DFT results

RbSrBiF6 (Cm, #8) by r2SCAN+U → density 5.34 g cm⁻³, formation energy ΔE_cp relative to the most competing phases 30 meV per atom
Co16Ni13 (I-43m, #217) by DFT (r2SCAN) → volume 10.8 Å^3/atom
Zn4Ta2O9 (P-3c1, #165) by DFT (r2SCAN) → bulk elastic modulus 178 GPa
Mg2AlO2(BO3) (Pbam, #55) by r2SCAN+rVV10 → magnetic moment per atom 0.00 μ_B/atom
LuPt5Si(001) surface (P4/mmm, #123) by DFT (r2SCAN) → surface energy 1.91 J/m2
Ca3Mg21Mn4O32 (Cmmm, #65), ion: Cu, by: interstitial, directions: 1 by a learned potential (on structures that it relaxed and DFT didn't) → lowest barrier to long-range interstitial Cu migration from a machine-learned interatomic potential 4.84 eV
Cs2BeI4 (Pnma) by r2SCAN+rVV10 → bulk elastic modulus 13 GPa
PbSn3O8 (Cmmm, #65) by hybrid DFT (HSE06) → computed energy band gap 1.99 eV
MgPd2As(100) surface (Pnma, #62) by DFT (r2SCAN) → work function Φ 4.02 eV
Sr2TeS (R-3m, #166) by r2SCANh → volume 32.3 Å^3/atom
Ba7Ti8O24 (Pm-3m, #221) by r2SCAN+rVV10 → computed energy band gap 0.00 eV
CdZnBe3S5 (P1, #1) by r2SCAN+rVV10 → computed energy band gap 3.78 eV